Simulation summary

r2SCAN+SOC predicts that intermetallic Sc2MnPd in P4/mmm, tetragonal has a Mn orbital moment for magnetization along the c axis of 0.014 Bohr magnetons and an orbital moment μL of Mn for spins parallel to the a axis of 0.012 Bohr magnetons.

r2SCAN+SOC gives Fe3GaGe2 in P6/mmm a Ga orbital moment for magnetization along the c axis of 0.000 Bohr magnetons, an orbital moment μL of Fe for spins parallel to the a axis of 0.051 Bohr magnetons and an orbital moment μL of Ga for spins parallel to the a axis of -0.003 Bohr magnetons.

r2SCAN+SOC predicts that HfFe6Ge6 (hafnium iron germanide) in P6/mmm, hexagonal has a Fe orbital moment for magnetization along the c axis of 0.062 Bohr magnetons and an orbital moment μL of Fe for spins parallel to the a axis of 0.067 Bohr magnetons.

r2SCAN+SOC predicts that Fe2NiAuN (iron nickel gold nitride) in P4/mmm, tetragonal has an orbital magnetic moment of iron with spins along [1 −1 0] of 0.019 Bohr magnetons and a Fe orbital moment for magnetization along the c axis of 0.032 Bohr magnetons.

r2SCAN+SOC predicts that barium monoferrite in P6322, hexagonal has a Fe orbital moment for magnetization along the c axis of 0.015 Bohr magnetons and an orbital moment μL of Fe for spins parallel to the a axis of 0.016 Bohr magnetons.

r2SCAN+SOC predicts that intermetallic Co2ZnIn in Pmmm, orthorhombic has an orbital moment μL of In for spins parallel to the a axis of -0.001 Bohr magnetons and an In orbital moment for magnetization along the c axis of -0.002 Bohr magnetons.

r2SCAN+SOC gives CsKMnCl4 (cesium potassium manganese chloride) in P21/m, monoclinic a Mn orbital moment for magnetization along [1 0 0.58] of 0.005 Bohr magnetons and an orbital moment μL of Mn for b-axis magnetisation of 0.005 Bohr magnetons.

r2SCAN+SOC gives intermetallic YScCoRu in F-43m, cubic an orbital magnetic moment of yttrium with spins along [1 −1 1] of -0.002 Bohr magnetons and an orbital magnetic moment of yttrium with spins along [110] of -0.003 Bohr magnetons.